Calculated properties

| Crystal | Case | Functional | Remark | Energy of adsorption, negative when adsorption is favorable [eV] |
|---|---|---|---|---|
| thiophene adsorbed on bare Ru(0001) | molecular adsorption, coverage 0.99 nm⁻² | r2SCAN+rVV10 | this method missed its lab check; at best metastable, as a reacted form is lower in r2SCAN+rVV10 | -2.95 |
| Si2Cl6 adsorbed on amorphous SiO2 with 4.1 Si-CH3 per nm² | coverage 0.69 per nm², intact | ωB97M-V//r2SCAN+rVV10 | not checked against measurements; one small patch, and a learned potential made the glass | -0.57 |